First-principles data

| crystal | symmetry | method | result |
|---|---|---|---|
| La4Pb3 | I-43d | r2SCAN | L* 73; a* value 2; b* value 2; chroma in the CIE L*a*b* colour space 3 |
| CuIn5Te8 | C2 | r2SCAN+rVV10 | copper electric field gradient (Vzz) -0.41 ×10²¹ V/m²; asymmetry parameter η of the Cu EFG tensor 0.91; abs(CQ) for Cu 2.20 MHz; highest Cu NQR frequency 1.24 MHz |
| Ag-Zn compound Ag3Zn5 | Cmmm | r2SCAN | wavelength at the reflectance minimum 580 nm; reflectivity at the bottom of the spectral dip 65 % |
| Li3GaRh2O6 | C2/m | r2SCAN | CBM effective mass 2.90 m₀ |
| Sr-Ca-Zn compound Sr2Ca2Zn3 | R-3m | r2SCAN | minimum Ca–Zn interatomic distance 3.07 angstrom; minimum Sr–Zn interatomic distance 3.27 angstrom |
| Sr-Rh-Ir-In compound Sr2RhIrIn4 | Amm2 | r2SCAN | mean Bader effective charge QB of Sr 1.35 e; mean Bader effective charge QB of Rh -1.20 e; mean Bader effective charge QB of Ir -1.53 e; mean Bader effective charge QB of In 0.01 e |
| Au-Zn-Sn compound Au2Zn2Sn | I4/mmm | r2SCAN | C_abs/V of a small sphere in water (400–700 nm) 11 μm²/μm³; C_abs/V of a small sphere in water (700–1350 nm) 2.2 μm²/μm³ |
| MgGa2F6 | C2/c | r2SCAN | elastic tensor component C46 3.8 GPa |
| Y-Sc-In compound YSc5In4 | P4/mmm | r2SCAN | magnetic moment 0.00 Bohr magnetons per atom |
| Zr2Ti2GaC3 | P63/mmc | r2SCAN | ε′(633 nm) 1.5; ε″(633 nm) 18 |
| KScMo2O8 | P-3m1 | r2SCAN | potassium electric field gradient (Vzz) -2.53 ×10²¹ V/m²; asymmetry parameter η of the K EFG tensor 0.00; abs(CQ) for K 3.69 MHz; highest K NQR frequency 1.85 MHz; scandium electric field gradient (Vzz) -1.22 ×10²¹ V/m²; asymmetry parameter η of the Sc EFG tensor 0.00 |
| C16H18N4Na2O12V2 | P-1 | r2SCAN+rVV10 | N 2p PDOS per atom integrated over occupied states 3.4; centroid of the occupied N 2p PDOS (E_VBM = 0) -4.78 eV; H 1s PDOS per atom integrated over occupied states 0.5; centroid of the occupied H 1s PDOS (E_VBM = 0) -6.43 eV |